First-principles data

optB86b-vdW gives AuGeP [Cc] a formation energy of -0.1 eV/atom. r²SCAN gives KPd6B2 [P-31m] a formation energy of -0.1 eV/atom. PBEsol predicts that cubic perovskite BaNbO3 has an electron-phonon resistivity at 300 K of 8 uOhm cm. PBEsol predicts that NaTmTl4Pb2 [I4/mmm] has a constant-volume pressure rise per kelvin at room temperature from DFT-PBEsol of 3.31 MPa/K and a (∂T/∂P)_S at room temperature from PBEsol of 14.3 K/GPa. HSE06+D3 gives Hf5Se2S13 [P21/m] a calculated direct band gap of 1.73 eV, a density of 6.12 g/cm³ and an E_hull (compound itself excluded from the hull) of 2 meV per atom. G0W0 with spin-orbit coupling predicts that SrSnGeSe4 [Cc] has a calculated energy band gap of 2.2 eV. PBEsol gives BaCu4Se3 [Cmcm] (element: Cu) a lowest PBEsol frequency among zone-center optical phonons and cell-doubling modes of -8 cm-1. r2SCAN, of the electrons alone, at long wavelengths predicts that IrGeP [Pmn2_1] has a refractive index anisotropy (Δn) of 0.695 and an optical refractive index of 4.426.